Computed values

Crystal	Symmetry	Case	Method	Remark	Workfunction [eV]
Y3AlN	Cmcm	(110) surface, 13.6 Å film	vdW-DF3-opt2	-	3.05
AgIn5Sb	No. 107	(100) surface, slab thickness = 6.6 Å	HSE	doubtful: the cells may differ in a second way, such as a distortion that only some of them made, so their differences needn't come from the stated change	3.86
TiTa	No. 129	(001) surface, slab thickness = 12.9 Å	r²SCAN	-	3.25
SrGa5	No. 191	(11-20) surface, slab thickness = 9.1 Å	r2SCAN+SOC	-	3.44
HfTaGe	No. 139	(001) surface, slab thickness = 14.6 Å	HISS	doubtful	3.15
LaYAu4	No. 123	(101) surface, slab thickness = 10.4 Å	LDA	-	4.61
B1 NpTe	-	(110) surface, slab thickness = 6.5 Å	r²SCAN	-	3.17
Ir2Rh	No. 164	(10-10) surface, slab thickness = 9.3 Å	r2SCAN+SOC	-	5.23
Ti4InC2P	No. 187	(11-20) surface, slab thickness = 4.7 Å	r²SCAN	-	3.96
Pd4Ni5	No. 139	(110) surface, slab thickness = 11.0 Å	r²SCAN	-	4.82
CoPdSb2	No. 164	(10-10) surface, slab thickness = 17.1 Å	GGA-PBEsol	-	4.66
LaIrIn2	No. 63	(001) surface, slab thickness = 16.3 Å	rev-vdW-DF2	-	3.99
YSc4Pd5	No. 123	(101) surface, slab thickness = 6.5 Å	r²SCAN	-	3.68
Cs2WBr6	No. 225	(111) surface, slab thickness = 12.2 Å	r²SCAN	-	4.10
Fe5Co3PdNi	P4mm	(110) surface, 3.8 Å film	HSE	-	4.69
TiTaNb2N4	No. 99	(110) surface, slab thickness = 8.6 Å	r2SCAN+D3(BJ)-ATM	-	2.86